Relaxed structures from a DFT study of these cases:
- a 2-atom Bi cluster on Ag(111)
- a single Bi adatom on Ag(111)
- a 3-atom Bi cluster on Ag(111)
- a 4-atom Bi cluster on Ag(111)
- a 5-atom Bi cluster on Ag(111)
- a 6-atom Bi cluster on Ag(111)

They can include metastable forms and reference structures, such as a clean host or a free molecule. Learned potentials proposed many of the starting structures, and made any amorphous part.

A slab (Ag64Bi), relaxed in r2SCAN+rVV10 with the first 32 atoms held:
65
Lattice="11.5315 0 0 5.7657 9.9866 0 0 0 25.6" pbc="T T F"
Ag 1.441 0.832 2
Ag 4.324 0.832 2
Ag 7.207 0.832 2
Ag 10.09 0.832 2
Ag 2.883 3.329 2
Ag 5.766 3.329 2
Ag 8.649 3.329 2
Ag 11.532 3.329 2
Ag 4.324 5.826 2
Ag 7.207 5.826 2
Ag 10.09 5.826 2
Ag 12.973 5.826 2
Ag 5.766 8.322 2
Ag 8.649 8.322 2
Ag 11.532 8.322 2
Ag 14.414 8.322 2
Ag 2.883 1.664 4.354
Ag 5.766 1.664 4.354
Ag 8.649 1.664 4.354
Ag 11.532 1.664 4.354
Ag 4.324 4.161 4.354
Ag 7.207 4.161 4.354
Ag 10.09 4.161 4.354
Ag 12.973 4.161 4.354
Ag 5.766 6.658 4.354
Ag 8.649 6.658 4.354
Ag 11.532 6.658 4.354
Ag 14.414 6.658 4.354
Ag 7.207 9.154 4.354
Ag 10.09 9.154 4.354
Ag 12.973 9.154 4.354
Ag 15.856 9.154 4.354
Ag 8.654 0.006 6.685
Ag 11.519 0.006 6.686
Ag 4.321 2.496 6.662
Ag 7.207 2.496 6.67
Ag 10.086 2.503 6.684
Ag 12.966 2.495 6.67
Ag 5.774 4.994 6.685
Ag 8.652 4.986 6.684
Ag 11.52 4.987 6.683
Ag 14.398 4.994 6.686
Ag 7.207 7.475 6.686
Ag 10.086 7.485 6.669
Ag 12.966 7.475 6.686
Ag 15.852 7.487 6.669
Ag 8.644 9.983 6.662
Ag 11.529 9.983 6.662
Ag 1.452 0.809 9.007
Ag 4.319 0.829 9.005
Ag 7.188 0.81 9.005
Ag 2.902 3.322 9.006
Ag 5.737 3.322 9.005
Ag 8.564 3.279 9.019
Ag 11.607 3.277 9.016
Ag 4.319 5.827 9.008
Ag 10.084 5.918 9.014
Ag 5.757 8.316 9.01
Ag 8.634 8.343 9.007
Ag 11.536 8.342 9.007
Ag 14.413 8.316 9.009
Ag 10.085 0.841 9.053
Ag 7.214 5.816 9.054
Ag 12.955 5.815 9.055
Bi 10.091 4.165 11.167

A slab (Ag64Bi), relaxed in r2SCAN+rVV10 with the first 32 atoms held:
65
Lattice="11.5315 0 0 5.7657 9.9866 0 0 0 25.6" pbc="T T F"
Ag 1.441 0.832 2
Ag 4.324 0.832 2
Ag 7.207 0.832 2
Ag 10.09 0.832 2
Ag 2.883 3.329 2
Ag 5.766 3.329 2
Ag 8.649 3.329 2
Ag 11.532 3.329 2
Ag 4.324 5.826 2
Ag 7.207 5.826 2
Ag 10.09 5.826 2
Ag 12.973 5.826 2
Ag 5.766 8.322 2
Ag 8.649 8.322 2
Ag 11.532 8.322 2
Ag 14.414 8.322 2
Ag 2.883 1.664 4.354
Ag 5.766 1.664 4.354
Ag 8.649 1.664 4.354
Ag 11.532 1.664 4.354
Ag 4.324 4.161 4.354
Ag 7.207 4.161 4.354
Ag 10.09 4.161 4.354
Ag 12.973 4.161 4.354
Ag 5.766 6.658 4.354
Ag 8.649 6.658 4.354
Ag 11.532 6.658 4.354
Ag 14.414 6.658 4.354
Ag 7.207 9.154 4.354
Ag 10.09 9.154 4.354
Ag 12.973 9.154 4.354
Ag 15.856 9.154 4.354
Ag 5.766 0.002 6.662
Ag 8.656 0.004 6.678
Ag 11.529 0.008 6.685
Ag 4.308 2.499 6.687
Ag 7.217 2.499 6.684
Ag 10.096 2.49 6.685
Ag 12.963 2.491 6.682
Ag 2.877 4.978 6.687
Ag 5.763 4.992 6.669
Ag 8.65 4.981 6.685
Ag 11.53 4.992 6.667
Ag 4.332 7.496 6.684
Ag 7.197 7.497 6.685
Ag 10.09 7.49 6.662
Ag 12.975 7.489 6.662
Ag 8.647 9.985 6.667
Ag 1.526 0.773 9.007
Ag 4.35 0.826 9.007
Ag 7.187 0.83 9.004
Ag 10.025 0.794 9.041
Ag 5.759 3.331 9.008
Ag 8.654 3.323 9.048
Ag 11.523 3.431 9.007
Ag 4.323 5.819 9.008
Ag 7.199 5.821 9.008
Ag 10.078 5.851 9.005
Ag 12.981 5.85 9.007
Ag 5.764 8.33 9.049
Ag 8.665 8.299 9.005
Ag 11.534 8.323 9.004
Ag 14.402 8.306 9.004
Ag 2.858 3.314 9.062
Bi 11.6 1.704 11.17

A slab (Ag64Bi), relaxed in RPBE with the first 32 atoms held:
65
Lattice="11.9102 0 0 5.9551 10.3145 0 0 0 26.4407" pbc="T T F"
Ag 1.488 0.859 2.066
Ag 4.466 0.859 2.066
Ag 7.444 0.859 2.066
Ag 10.421 0.859 2.066
Ag 2.978 3.438 2.066
Ag 5.955 3.438 2.066
Ag 8.933 3.438 2.066
Ag 11.911 3.438 2.066
Ag 4.466 6.017 2.066
Ag 7.444 6.017 2.066
Ag 10.421 6.017 2.066
Ag 13.399 6.017 2.066
Ag 5.955 8.595 2.066
Ag 8.933 8.595 2.066
Ag 11.911 8.595 2.066
Ag 14.887 8.595 2.066
Ag 2.978 1.719 4.497
Ag 5.955 1.719 4.497
Ag 8.933 1.719 4.497
Ag 11.911 1.719 4.497
Ag 4.466 4.298 4.497
Ag 7.444 4.298 4.497
Ag 10.421 4.298 4.497
Ag 13.399 4.298 4.497
Ag 5.955 6.877 4.497
Ag 8.933 6.877 4.497
Ag 11.911 6.877 4.497
Ag 14.887 6.877 4.497
Ag 7.444 9.455 4.497
Ag 10.421 9.455 4.497
Ag 13.399 9.455 4.497
Ag 16.377 9.455 4.497
Ag 8.943 0.01 6.895
Ag 11.898 0.01 6.895
Ag 4.466 2.58 6.868
Ag 7.453 2.584 6.887
Ag 10.421 2.59 6.898
Ag 13.389 2.583 6.887
Ag 5.969 5.161 6.895
Ag 8.943 5.15 6.898
Ag 11.899 5.151 6.898
Ag 14.872 5.161 6.896
Ag 4.466 7.735 6.877
Ag 7.447 7.72 6.896
Ag 10.421 7.725 6.886
Ag 13.395 7.72 6.896
Ag 8.931 10.313 6.868
Ag 11.911 10.313 6.868
Ag 1.505 0.838 9.285
Ag 7.426 0.838 9.284
Ag 4.465 0.859 9.286
Ag 10.42 0.874 9.34
Ag 3.003 3.433 9.285
Ag 5.928 3.433 9.284
Ag 8.848 3.389 9.329
Ag 11.994 3.387 9.326
Ag 4.465 6.021 9.291
Ag 7.457 6.008 9.341
Ag 13.382 6.007 9.342
Ag 10.42 6.115 9.325
Ag 5.949 8.592 9.291
Ag 8.922 8.62 9.285
Ag 11.919 8.62 9.285
Ag 14.891 8.591 9.291
Bi 10.425 4.302 11.496

A slab (Ag64Bi), relaxed in PBEsol with the first 32 atoms held:
65
Lattice="11.467 0 0 5.7335 9.9307 0 0 0 25.4569" pbc="T T F"
Ag 1.433 0.827 1.989
Ag 4.3 0.827 1.989
Ag 7.167 0.827 1.989
Ag 10.034 0.827 1.989
Ag 2.867 3.31 1.989
Ag 5.734 3.31 1.989
Ag 8.601 3.31 1.989
Ag 11.467 3.31 1.989
Ag 4.3 5.793 1.989
Ag 7.167 5.793 1.989
Ag 10.034 5.793 1.989
Ag 12.901 5.793 1.989
Ag 5.734 8.275 1.989
Ag 8.601 8.275 1.989
Ag 11.467 8.275 1.989
Ag 14.333 8.275 1.989
Ag 2.867 1.655 4.33
Ag 5.734 1.655 4.33
Ag 8.601 1.655 4.33
Ag 11.467 1.655 4.33
Ag 4.3 4.138 4.33
Ag 7.167 4.138 4.33
Ag 10.034 4.138 4.33
Ag 12.901 4.138 4.33
Ag 5.734 6.621 4.33
Ag 8.601 6.621 4.33
Ag 11.467 6.621 4.33
Ag 14.333 6.621 4.33
Ag 7.167 9.103 4.33
Ag 10.034 9.103 4.33
Ag 12.9 9.103 4.33
Ag 15.767 9.103 4.33
Ag 8.605 0.006 6.644
Ag 11.455 0.006 6.645
Ag 4.296 2.482 6.621
Ag 7.167 2.482 6.63
Ag 10.03 2.489 6.643
Ag 12.894 2.481 6.629
Ag 5.742 4.966 6.644
Ag 8.604 4.958 6.643
Ag 11.456 4.959 6.643
Ag 14.318 4.966 6.645
Ag 7.166 7.434 6.645
Ag 10.029 7.443 6.629
Ag 12.893 7.433 6.645
Ag 15.764 7.446 6.629
Ag 8.595 9.928 6.621
Ag 11.465 9.928 6.621
Ag 1.444 0.805 8.944
Ag 4.295 0.825 8.942
Ag 7.147 0.806 8.943
Ag 2.886 3.304 8.944
Ag 5.705 3.304 8.943
Ag 4.295 5.794 8.946
Ag 5.725 8.27 8.947
Ag 8.586 8.296 8.945
Ag 11.471 8.296 8.944
Ag 14.333 8.27 8.946
Ag 10.029 0.837 8.99
Ag 8.516 3.261 8.957
Ag 11.543 3.259 8.953
Ag 7.173 5.783 8.991
Ag 12.883 5.782 8.992
Ag 10.028 5.885 8.952
Bi 10.034 4.142 11.092

A slab (Ag64Bi2), relaxed in r2SCAN+rVV10 with the first 32 atoms held:
66
Lattice="11.5315 0 0 5.7657 9.9866 0 0 0 25.6" pbc="T T F"
Ag 1.441 0.832 2
Ag 4.324 0.832 2
Ag 7.207 0.832 2
Ag 10.09 0.832 2
Ag 2.883 3.329 2
Ag 5.766 3.329 2
Ag 8.649 3.329 2
Ag 11.532 3.329 2
Ag 4.324 5.826 2
Ag 7.207 5.826 2
Ag 10.09 5.826 2
Ag 12.973 5.826 2
Ag 5.766 8.322 2
Ag 8.649 8.322 2
Ag 11.532 8.322 2
Ag 14.414 8.322 2
Ag 2.883 1.664 4.354
Ag 5.766 1.664 4.354
Ag 8.649 1.664 4.354
Ag 11.532 1.664 4.354
Ag 4.324 4.161 4.354
Ag 7.207 4.161 4.354
Ag 10.09 4.161 4.354
Ag 12.973 4.161 4.354
Ag 5.766 6.658 4.354
Ag 8.649 6.658 4.354
Ag 11.532 6.658 4.354
Ag 14.414 6.658 4.354
Ag 7.207 9.154 4.354
Ag 10.09 9.154 4.354
Ag 12.973 9.154 4.354
Ag 15.856 9.154 4.354
Ag 11.531 0.012 6.65
Ag 1.442 2.489 6.678
Ag 4.322 2.495 6.678
Ag 7.206 2.495 6.669
Ag 10.088 2.483 6.689
Ag 2.888 4.994 6.673
Ag 5.765 5.005 6.691
Ag 8.635 5 6.691
Ag 11.533 4.994 6.662
Ag 7.216 7.483 6.651
Ag 10.085 7.494 6.677
Ag 12.977 7.494 6.674
Ag 15.842 7.481 6.659
Ag 8.636 9.979 6.693
Ag 11.529 9.985 6.678
Ag 14.424 9.979 6.691
Ag 5.761 8.323 8.873
Ag 4.334 0.837 9.009
Ag 7.205 0.84 9.013
Ag 1.438 0.887 9.05
Ag 2.885 3.327 8.999
Ag 5.772 3.322 9.013
Ag 8.645 3.328 9.018
Ag 11.525 3.339 9.01
Ag 4.323 5.773 9.044
Ag 10.096 5.814 9.011
Ag 12.962 5.818 9.005
Ag 8.698 8.289 9.045
Ag 11.534 8.324 8.999
Ag 14.372 8.345 9.049
Ag 10.091 0.839 9.071
Ag 7.211 5.827 9.076
Bi 4.435 7.537 11.304
Bi 7.092 9.072 11.294

A slab (Ag64Bi2), relaxed in r2SCAN+rVV10 with the first 32 atoms held:
66
Lattice="11.5315 0 0 5.7657 9.9866 0 0 0 25.6" pbc="T T F"
Ag 1.441 0.832 2
Ag 4.324 0.832 2
Ag 7.207 0.832 2
Ag 10.09 0.832 2
Ag 2.883 3.329 2
Ag 5.766 3.329 2
Ag 8.649 3.329 2
Ag 11.532 3.329 2
Ag 4.324 5.826 2
Ag 7.207 5.826 2
Ag 10.09 5.826 2
Ag 12.973 5.826 2
Ag 5.766 8.322 2
Ag 8.649 8.322 2
Ag 11.532 8.322 2
Ag 14.414 8.322 2
Ag 2.883 1.664 4.354
Ag 5.766 1.664 4.354
Ag 8.649 1.664 4.354
Ag 11.532 1.664 4.354
Ag 4.324 4.161 4.354
Ag 7.207 4.161 4.354
Ag 10.09 4.161 4.354
Ag 12.973 4.161 4.354
Ag 5.766 6.658 4.354
Ag 8.649 6.658 4.354
Ag 11.532 6.658 4.354
Ag 14.414 6.658 4.354
Ag 7.207 9.154 4.354
Ag 10.09 9.154 4.354
Ag 12.973 9.154 4.354
Ag 15.856 9.154 4.354
Ag 2.887 0.002 6.679
Ag 8.652 0 6.68
Ag 4.334 2.5 6.675
Ag 7.21 2.497 6.675
Ag 10.094 2.496 6.676
Ag 12.971 2.5 6.675
Ag 2.888 5 6.69
Ag 5.761 5.005 6.68
Ag 8.652 5.008 6.683
Ag 11.543 5.004 6.677
Ag 7.202 7.495 6.678
Ag 10.104 7.494 6.678
Ag 12.985 7.489 6.69
Ag 15.851 7.489 6.69
Ag 5.765 9.981 6.68
Ag 11.54 9.981 6.681
Ag 1.455 0.835 9.012
Ag 4.323 0.836 9.013
Ag 7.197 0.863 9.032
Ag 10.112 0.86 9.035
Ag 2.889 3.295 9.008
Ag 5.775 3.321 9.008
Ag 8.654 3.334 9.007
Ag 11.532 3.319 9.008
Ag 7.216 5.827 9.032
Ag 10.09 5.827 9.03
Ag 12.968 5.763 9.049
Ag 8.656 8.328 9.001
Ag 5.799 8.357 9.022
Ag 11.513 8.357 9.026
Ag 14.419 8.405 9.018
Ag 4.339 5.767 9.056
Bi 4.4 7.45 11.351
Bi 12.921 7.428 11.35

A slab (Ag64Bi2), relaxed in RPBE with the first 32 atoms held:
66
Lattice="11.9102 0 0 5.9551 10.3145 0 0 0 26.4407" pbc="T T F"
Ag 1.488 0.859 2.066
Ag 4.466 0.859 2.066
Ag 7.444 0.859 2.066
Ag 10.421 0.859 2.066
Ag 2.978 3.438 2.066
Ag 5.955 3.438 2.066
Ag 8.933 3.438 2.066
Ag 11.911 3.438 2.066
Ag 4.466 6.017 2.066
Ag 7.444 6.017 2.066
Ag 10.421 6.017 2.066
Ag 13.399 6.017 2.066
Ag 5.955 8.595 2.066
Ag 8.933 8.595 2.066
Ag 11.911 8.595 2.066
Ag 14.887 8.595 2.066
Ag 2.978 1.719 4.497
Ag 5.955 1.719 4.497
Ag 8.933 1.719 4.497
Ag 11.911 1.719 4.497
Ag 4.466 4.298 4.497
Ag 7.444 4.298 4.497
Ag 10.421 4.298 4.497
Ag 13.399 4.298 4.497
Ag 5.955 6.877 4.497
Ag 8.933 6.877 4.497
Ag 11.911 6.877 4.497
Ag 14.887 6.877 4.497
Ag 7.444 9.455 4.497
Ag 10.421 9.455 4.497
Ag 13.399 9.455 4.497
Ag 16.377 9.455 4.497
Ag 2.979 -0.001 6.883
Ag 4.473 2.579 6.879
Ag 7.444 2.577 6.88
Ag 10.424 2.577 6.88
Ag 13.394 2.579 6.879
Ag 5.942 5.17 6.891
Ag 8.933 5.172 6.888
Ag 11.925 5.169 6.889
Ag 14.889 5.169 6.91
Ag 7.43 7.74 6.891
Ag 10.438 7.74 6.891
Ag 13.412 7.734 6.905
Ag 16.366 7.734 6.904
Ag 5.952 10.302 6.891
Ag 11.915 10.301 6.892
Ag 14.889 10.307 6.894
Ag 1.499 0.856 9.287
Ag 4.461 0.856 9.288
Ag 7.427 0.893 9.309
Ag 10.442 0.891 9.31
Ag 2.979 3.397 9.282
Ag 5.96 3.426 9.284
Ag 8.934 3.441 9.286
Ag 11.908 3.424 9.283
Ag 7.451 6.015 9.311
Ag 10.415 6.014 9.309
Ag 5.973 8.628 9.327
Ag 8.935 8.6 9.278
Ag 11.898 8.628 9.331
Ag 14.889 8.689 9.316
Ag 13.385 5.95 9.357
Ag 4.482 5.953 9.362
Bi 4.5 7.69 11.7
Bi 13.381 7.674 11.699

A slab (Ag64Bi2), relaxed in PBEsol with the first 32 atoms held:
66
Lattice="11.467 0 0 5.7335 9.9307 0 0 0 25.4569" pbc="T T F"
Ag 1.433 0.827 1.989
Ag 4.3 0.827 1.989
Ag 7.167 0.827 1.989
Ag 10.034 0.827 1.989
Ag 2.867 3.31 1.989
Ag 5.734 3.31 1.989
Ag 8.601 3.31 1.989
Ag 11.467 3.31 1.989
Ag 4.3 5.793 1.989
Ag 7.167 5.793 1.989
Ag 10.034 5.793 1.989
Ag 12.901 5.793 1.989
Ag 5.734 8.275 1.989
Ag 8.601 8.275 1.989
Ag 11.467 8.275 1.989
Ag 14.333 8.275 1.989
Ag 2.867 1.655 4.33
Ag 5.734 1.655 4.33
Ag 8.601 1.655 4.33
Ag 11.467 1.655 4.33
Ag 4.3 4.138 4.33
Ag 7.167 4.138 4.33
Ag 10.034 4.138 4.33
Ag 12.901 4.138 4.33
Ag 5.734 6.621 4.33
Ag 8.601 6.621 4.33
Ag 11.467 6.621 4.33
Ag 14.333 6.621 4.33
Ag 7.167 9.103 4.33
Ag 10.034 9.103 4.33
Ag 12.9 9.103 4.33
Ag 15.767 9.103 4.33
Ag 2.868 -0.001 6.638
Ag 4.306 2.484 6.634
Ag 7.167 2.482 6.634
Ag 10.034 2.481 6.634
Ag 12.896 2.484 6.634
Ag 5.726 4.975 6.638
Ag 8.601 4.978 6.642
Ag 11.475 4.974 6.637
Ag 14.335 4.97 6.645
Ag 12.909 7.445 6.65
Ag 15.76 7.445 6.649
Ag 7.16 7.451 6.635
Ag 10.043 7.451 6.636
Ag 5.73 9.923 6.638
Ag 11.472 9.923 6.639
Ag 14.335 9.929 6.637
Ag 1.442 0.829 8.95
Ag 4.295 0.829 8.95
Ag 2.868 3.274 8.945
Ag 5.739 3.301 8.946
Ag 8.601 3.314 8.944
Ag 11.464 3.3 8.946
Ag 8.602 8.279 8.941
Ag 7.152 0.854 8.968
Ag 10.051 0.853 8.969
Ag 4.305 5.734 8.996
Ag 12.896 5.73 8.991
Ag 7.169 5.794 8.97
Ag 10.033 5.793 8.969
Ag 5.764 8.307 8.965
Ag 11.442 8.306 8.969
Ag 14.335 8.358 8.966
Bi 4.373 7.406 11.273
Bi 12.841 7.39 11.272

A slab (Ag64Bi3), relaxed in r2SCAN+rVV10 with the first 32 atoms held:
67
Lattice="11.5315 0 0 5.7657 9.9866 0 0 0 25.6" pbc="T T F"
Ag 1.441 0.832 2
Ag 4.324 0.832 2
Ag 7.207 0.832 2
Ag 10.09 0.832 2
Ag 2.883 3.329 2
Ag 5.766 3.329 2
Ag 8.649 3.329 2
Ag 11.532 3.329 2
Ag 4.324 5.826 2
Ag 7.207 5.826 2
Ag 10.09 5.826 2
Ag 12.973 5.826 2
Ag 5.766 8.322 2
Ag 8.649 8.322 2
Ag 11.532 8.322 2
Ag 14.414 8.322 2
Ag 2.883 1.664 4.354
Ag 5.766 1.664 4.354
Ag 8.649 1.664 4.354
Ag 11.532 1.664 4.354
Ag 4.324 4.161 4.354
Ag 7.207 4.161 4.354
Ag 10.09 4.161 4.354
Ag 12.973 4.161 4.354
Ag 5.766 6.658 4.354
Ag 8.649 6.658 4.354
Ag 11.532 6.658 4.354
Ag 14.414 6.658 4.354
Ag 7.207 9.154 4.354
Ag 10.09 9.154 4.354
Ag 12.973 9.154 4.354
Ag 15.856 9.154 4.354
Ag 0.003 0.001 6.677
Ag 4.326 2.497 6.661
Ag 7.211 2.497 6.66
Ag 10.098 2.504 6.671
Ag 12.971 2.504 6.671
Ag 5.768 4.996 6.66
Ag 8.664 5.002 6.682
Ag 11.534 5.01 6.694
Ag 14.403 5.002 6.684
Ag 7.218 7.493 6.672
Ag 10.106 7.484 6.694
Ag 12.962 7.483 6.696
Ag 15.85 7.493 6.672
Ag 8.654 9.98 6.671
Ag 11.534 9.972 6.684
Ag 14.414 9.98 6.672
Ag 1.439 0.831 8.999
Ag 10.098 0.831 8.998
Ag 4.317 0.858 9.004
Ag 7.22 0.857 9.004
Ag 2.901 3.309 9.004
Ag 5.768 3.33 9.003
Ag 8.635 3.309 9.003
Ag 11.535 3.304 9.009
Ag 4.353 5.823 9.004
Ag 7.184 5.823 9.003
Ag 5.769 8.33 8.998
Ag 8.629 8.337 9.009
Ag 14.441 8.337 9.012
Ag 10.045 5.799 9.054
Ag 13.023 5.798 9.06
Ag 11.534 8.379 9.061
Bi 11.523 4.875 11.48
Bi 9.984 7.54 11.48
Bi 13.072 7.545 11.477

A slab (Ag64Bi3), relaxed in r2SCAN+rVV10 with the first 32 atoms held:
67
Lattice="11.5315 0 0 5.7657 9.9866 0 0 0 25.6" pbc="T T F"
Ag 1.441 0.832 2
Ag 4.324 0.832 2
Ag 7.207 0.832 2
Ag 10.09 0.832 2
Ag 2.883 3.329 2
Ag 5.766 3.329 2
Ag 8.649 3.329 2
Ag 11.532 3.329 2
Ag 4.324 5.826 2
Ag 7.207 5.826 2
Ag 10.09 5.826 2
Ag 12.973 5.826 2
Ag 5.766 8.322 2
Ag 8.649 8.322 2
Ag 11.532 8.322 2
Ag 14.414 8.322 2
Ag 2.883 1.664 4.354
Ag 5.766 1.664 4.354
Ag 8.649 1.664 4.354
Ag 11.532 1.664 4.354
Ag 4.324 4.161 4.354
Ag 7.207 4.161 4.354
Ag 10.09 4.161 4.354
Ag 12.973 4.161 4.354
Ag 5.766 6.658 4.354
Ag 8.649 6.658 4.354
Ag 11.532 6.658 4.354
Ag 14.414 6.658 4.354
Ag 7.207 9.154 4.354
Ag 10.09 9.154 4.354
Ag 12.973 9.154 4.354
Ag 15.856 9.154 4.354
Ag 2.866 0.005 6.685
Ag 8.658 0.004 6.685
Ag 1.437 2.479 6.685
Ag 4.319 2.493 6.676
Ag 7.206 2.493 6.676
Ag 10.088 2.479 6.685
Ag 5.762 4.993 6.676
Ag 8.65 4.994 6.669
Ag 11.528 4.978 6.667
Ag 14.405 4.995 6.669
Ag 4.333 7.496 6.685
Ag 7.191 7.496 6.686
Ag 10.075 7.494 6.667
Ag 12.979 7.494 6.667
Ag 11.528 9.978 6.669
Ag 17.294 9.984 6.697
Ag 4.344 0.833 9.005
Ag 7.177 0.832 9.005
Ag 2.893 3.346 9.005
Ag 5.761 3.326 9.021
Ag 8.629 3.345 9.006
Ag 11.527 3.361 9.013
Ag 4.309 5.799 9.005
Ag 7.212 5.799 9.006
Ag 10.091 5.826 8.998
Ag 12.962 5.825 8.996
Ag 8.674 8.302 9.013
Ag 11.526 8.312 8.997
Ag 14.377 8.3 9.012
Ag 1.485 0.858 9.063
Ag 10.036 0.856 9.061
Ag 5.76 8.262 9.062
Bi 11.521 1.78 11.48
Bi 7.301 9.094 11.481
Bi 15.744 9.091 11.48

A slab (Ag64Bi3), relaxed in RPBE with the first 32 atoms held:
67
Lattice="11.9102 0 0 5.9551 10.3145 0 0 0 26.4407" pbc="T T F"
Ag 1.488 0.859 2.066
Ag 4.466 0.859 2.066
Ag 7.444 0.859 2.066
Ag 10.421 0.859 2.066
Ag 2.978 3.438 2.066
Ag 5.955 3.438 2.066
Ag 8.933 3.438 2.066
Ag 11.911 3.438 2.066
Ag 4.466 6.017 2.066
Ag 7.444 6.017 2.066
Ag 10.421 6.017 2.066
Ag 13.399 6.017 2.066
Ag 5.955 8.595 2.066
Ag 8.933 8.595 2.066
Ag 11.911 8.595 2.066
Ag 14.887 8.595 2.066
Ag 2.978 1.719 4.497
Ag 5.955 1.719 4.497
Ag 8.933 1.719 4.497
Ag 11.911 1.719 4.497
Ag 4.466 4.298 4.497
Ag 7.444 4.298 4.497
Ag 10.421 4.298 4.497
Ag 13.399 4.298 4.497
Ag 5.955 6.877 4.497
Ag 8.933 6.877 4.497
Ag 11.911 6.877 4.497
Ag 14.887 6.877 4.497
Ag 7.444 9.455 4.497
Ag 10.421 9.455 4.497
Ag 13.399 9.455 4.497
Ag 16.377 9.455 4.497
Ag 0 0 6.879
Ag 4.466 2.578 6.864
Ag 7.445 2.578 6.864
Ag 10.432 2.587 6.885
Ag 13.389 2.587 6.885
Ag 5.955 5.159 6.864
Ag 8.954 5.17 6.9
Ag 11.91 5.177 6.916
Ag 14.867 5.17 6.9
Ag 7.457 7.741 6.885
Ag 10.439 7.726 6.917
Ag 13.382 7.726 6.917
Ag 16.364 7.741 6.885
Ag 8.935 10.301 6.885
Ag 11.91 10.29 6.9
Ag 14.886 10.301 6.885
Ag 1.482 0.855 9.274
Ag 4.455 0.889 9.277
Ag 7.455 0.889 9.277
Ag 10.429 0.855 9.274
Ag 2.998 3.413 9.277
Ag 5.955 3.438 9.282
Ag 8.913 3.414 9.277
Ag 11.91 3.423 9.315
Ag 4.498 6.012 9.277
Ag 7.413 6.012 9.278
Ag 5.955 8.604 9.274
Ag 8.92 8.603 9.315
Ag 14.9 8.603 9.315
Ag 10.368 5.986 9.376
Ag 13.453 5.986 9.376
Ag 11.911 8.657 9.376
Bi 11.91 5.079 11.858
Bi 10.354 7.775 11.858
Bi 13.467 7.775 11.858

A slab (Ag64Bi3), relaxed in PBEsol with the first 32 atoms held:
67
Lattice="11.467 0 0 5.7335 9.9307 0 0 0 25.4569" pbc="T T F"
Ag 1.433 0.827 1.989
Ag 4.3 0.827 1.989
Ag 7.167 0.827 1.989
Ag 10.034 0.827 1.989
Ag 2.867 3.31 1.989
Ag 5.734 3.31 1.989
Ag 8.601 3.31 1.989
Ag 11.467 3.31 1.989
Ag 4.3 5.793 1.989
Ag 7.167 5.793 1.989
Ag 10.034 5.793 1.989
Ag 12.901 5.793 1.989
Ag 5.734 8.275 1.989
Ag 8.601 8.275 1.989
Ag 11.467 8.275 1.989
Ag 14.333 8.275 1.989
Ag 2.867 1.655 4.33
Ag 5.734 1.655 4.33
Ag 8.601 1.655 4.33
Ag 11.467 1.655 4.33
Ag 4.3 4.138 4.33
Ag 7.167 4.138 4.33
Ag 10.034 4.138 4.33
Ag 12.901 4.138 4.33
Ag 5.734 6.621 4.33
Ag 8.601 6.621 4.33
Ag 11.467 6.621 4.33
Ag 14.333 6.621 4.33
Ag 7.167 9.103 4.33
Ag 10.034 9.103 4.33
Ag 12.9 9.103 4.33
Ag 15.767 9.103 4.33
Ag 0 0 6.64
Ag 4.299 2.482 6.625
Ag 7.169 2.482 6.626
Ag 10.038 2.487 6.633
Ag 12.896 2.488 6.633
Ag 5.734 4.967 6.626
Ag 8.613 4.972 6.645
Ag 14.322 4.973 6.645
Ag 7.174 7.449 6.633
Ag 15.761 7.449 6.633
Ag 8.603 9.924 6.633
Ag 11.467 9.916 6.645
Ag 14.332 9.924 6.633
Ag 11.467 4.979 6.658
Ag 10.046 7.441 6.659
Ag 12.889 7.441 6.659
Ag 1.429 0.824 8.943
Ag 4.29 0.85 8.949
Ag 7.177 0.85 8.949
Ag 10.039 0.824 8.943
Ag 2.881 3.29 8.949
Ag 5.734 3.31 8.944
Ag 8.587 3.29 8.949
Ag 4.325 5.79 8.949
Ag 7.143 5.791 8.95
Ag 5.733 8.281 8.943
Ag 11.467 3.276 8.959
Ag 9.988 5.766 9.009
Ag 12.948 5.766 9.009
Ag 8.571 8.293 8.959
Ag 11.467 8.33 9.009
Ag 14.362 8.292 8.959
Bi 11.468 4.839 11.389
Bi 9.926 7.511 11.39
Bi 13.007 7.51 11.391

A slab (Ag64Bi4), relaxed in r2SCAN+rVV10 with the first 32 atoms held:
68
Lattice="11.5315 0 0 5.7657 9.9866 0 0 0 25.6" pbc="T T F"
Ag 1.441 0.832 2
Ag 4.324 0.832 2
Ag 7.207 0.832 2
Ag 10.09 0.832 2
Ag 2.883 3.329 2
Ag 5.766 3.329 2
Ag 8.649 3.329 2
Ag 11.532 3.329 2
Ag 4.324 5.826 2
Ag 7.207 5.826 2
Ag 10.09 5.826 2
Ag 12.973 5.826 2
Ag 5.766 8.322 2
Ag 8.649 8.322 2
Ag 11.532 8.322 2
Ag 14.414 8.322 2
Ag 2.883 1.664 4.354
Ag 5.766 1.664 4.354
Ag 8.649 1.664 4.354
Ag 11.532 1.664 4.354
Ag 4.324 4.161 4.354
Ag 7.207 4.161 4.354
Ag 10.09 4.161 4.354
Ag 12.973 4.161 4.354
Ag 5.766 6.658 4.354
Ag 8.649 6.658 4.354
Ag 11.532 6.658 4.354
Ag 14.414 6.658 4.354
Ag 7.207 9.154 4.354
Ag 10.09 9.154 4.354
Ag 12.973 9.154 4.354
Ag 15.856 9.154 4.354
Ag 5.764 0.002 6.667
Ag 4.321 2.494 6.678
Ag 7.211 2.485 6.676
Ag 10.091 2.499 6.682
Ag 12.963 2.507 6.684
Ag 2.885 4.99 6.667
Ag 5.758 5.002 6.676
Ag 8.653 4.996 6.68
Ag 11.529 5.002 6.685
Ag 7.21 7.489 6.682
Ag 10.097 7.483 6.685
Ag 12.969 7.488 6.681
Ag 15.841 7.492 6.69
Ag 8.653 9.973 6.684
Ag 14.409 9.972 6.69
Ag 17.291 9.983 6.684
Ag 1.436 0.829 9.01
Ag 10.099 0.834 9.015
Ag 4.312 0.856 9.023
Ag 7.219 0.871 9.038
Ag 2.898 3.304 9.023
Ag 5.771 3.332 9.005
Ag 8.639 3.328 9.014
Ag 11.517 3.296 9.038
Ag 4.363 5.817 9.038
Ag 7.202 5.818 9.014
Ag 12.994 5.788 8.977
Ag 5.772 8.329 9.015
Ag 8.613 8.326 9.038
Ag 11.511 8.357 8.977
Ag 10.058 5.807 9.052
Ag 14.445 8.34 9.06
Bi 11.656 4.95 11.47
Bi 14.38 6.521 11.467
Bi 10.111 7.624 11.47
Bi 12.832 9.2 11.468
